| Formula | Symmetry | Functional | Result |
|---|---|---|---|
| Al1 Fe1 In2 O6 | No. 146 | r2SCAN+U | bulk over shear modulus 2.08; longitudinal sound speed 7.02 km/s; transverse sound speed 3.80 km/s; mean sound speed 4.24 km/s; Debye temperature 571 K; minimum lattice thermal conductivity 1.7 W/(m K) |
| Cl2 Cs1 I1 Sn1 | No. 11 | HSE | calculated band gap 3.0 eV |
| I8 Sr3 Yb1 | No. 8 | r2SCAN+rVV10 | nearest neighbours (Yb–I) 3.08 Å; nearest neighbours (Sr–I) 3.22 Å |
| Bi1 Ni2 Zr2 | No. 127 | r²SCAN | states at Fermi level with spin-orbit coupling 0.40 per eV per atom |
| Rh2 Y4 Zn5 | No. 10 | r²SCAN | mean Bader basin volume (Y) 16.5 Å³; mean Bader basin volume (Rh) 23.9 Å³; mean Bader basin volume (Zn) 23.2 Å³ |
| Te3 Zr2 | No. 15 | HSE | calculated band gap 0.0 eV |
| Au8 Sn1 Zn2 | No. 12 | r²SCAN | volume 18 Å³/atom |
| Au1 Ba1 Sr2 | No. 166 | r²SCAN | formation energy -0.4 eV/atom |